DFT results

We ran PET-OMAD-S (machine-learned potential) on tetragonal Sr₃Ru₂O₅Br₂ (I4/mmm, no. 139) (+3% (001) biaxial strain) and found that its elastic strain energy is 7.592 meV/atom and its mean in-plane stress σ_∥ (positive = tensile) is 2.746 GPa.
When orthorhombic MgSnO₂ (Imma, no. 74) (-3.6% uniaxial deformation along [010]) is calculated with PET-OMAD-S+D3(BJ) (machine-learned potential), the elastic strain energy is 13.13 meV/atom and the uniaxial stress σ (positive in tension) is -7.418 GPa.